First-principles data

AlMo3 (Pm-3n, #223), molybdenum interstitial (Mo_i) | RPBE + dilute-defect thermodynamics (remark: not checked against measurements; may not be converged with the cell's size) | E_f,eff (low T, stoichiometric composition) 7.29 eV
slab model of the orthorhombic Pca21 Hf0.5Zr0.5O2 (001) surface (free-standing, 6 cation layers), polar axis c, Hf and Zr in alternate planes, with 1 × (O added as a peroxide) on each face per 26 Å² cell, faces named by its polarization as cut | r²SCAN on r²SCAN+rVV10 geometries (remark: not checked against measurements; the film left that phase as it relaxed, and what it became depends on the search; rough, as the bare film leaves this phase) | reaction energy per O added to the bare film as a peroxide from O2 (negative if favourable) -0.060 eV